Computed values

3C-silicon carbide, substitutional indium on the carbon site (In_C), charge +1, 2 unpaired electrons, no free-carrier scattering
functional: r2SCAN + T-matrix and Boltzmann transport
remark: this method missed its lab check on dopants that give free carriers; the defect's scattering is probably a little low; leaves out scattering by the defect's spin or reorientation; may not be converged in the phonon mesh; rough, as it's largely extrapolated to long waves; rough, as its electronic state depends on the k-points
lattice thermal conductivity at 300 K (1e21 defects/cm³): 41.8 W/(m K)

rhombohedral indium gallium zinc oxide (ZnInGaO₄) [R3m], substitutional potassium on the indium site (K_In), ordered model, charge -2, no free-carrier scattering, 1e20 defects/cm³, averaged over directions
functional: PBEsol (partly with r2SCAN force constants) + T-matrix and Boltzmann transport
remark: the same calculation in r2SCAN missed its lab check on dopants that give free carriers; the real, disordered material conducts heat much less well
lattice thermal conductivity at 300 K (with only the defect's mass change): 21.5 W/(m K)

beta-gallium oxide [C2/m], substitutional beryllium on the gallium site (Be_Ga), tetrahedral Ga site, charge +1, no free-carrier scattering, 1e20 defects/cm³, averaged over directions
functional: HSE06 (partly with r2SCAN force constants) + T-matrix and Boltzmann transport
remark: the same calculation in r2SCAN missed its lab check on dopants that give free carriers; the defect's scattering is probably a little low
lattice thermal conductivity at 300 K (with only the defect's force-constant change): 12.8 W/(m K)

B1 magnesium oxide, substitutional antimony on the magnesium site (Sb_Mg), charge -1, no free-carrier scattering
functional: PBEsol (partly with r2SCAN force constants) + T-matrix and Boltzmann transport
remark: the same calculation in r2SCAN missed its lab check on dopants that give free carriers; the defect's scattering is probably a little low; may not be converged in the phonon mesh
lattice thermal conductivity at 300 K (1e17 defects/cm³): 53.9 W/(m K)
lattice thermal conductivity at 300 K (1e18 defects/cm³): 52.2 W/(m K)
lattice thermal conductivity at 300 K (1e19 defects/cm³): 45.0 W/(m K)
lattice thermal conductivity at 300 K (1e20 defects/cm³): 24.3 W/(m K)
lattice thermal conductivity at 300 K (1e21 defects/cm³): 6.28 W/(m K)

wurtzite gallium nitride [P6₃mc], substitutional copper on the gallium site (Cu_Ga), neutral, 2 unpaired electrons, averaged over directions
functional: HSE06 (partly with r2SCAN force constants) + T-matrix and Boltzmann transport
remark: the same calculation in r2SCAN missed its lab check; leaves out scattering by the defect's spin or reorientation; rough, as it's largely extrapolated to long waves; rough, as its electronic state depends on the k-points
lattice thermal conductivity at 300 K (1e21 defects/cm³): 34.6 W/(m K)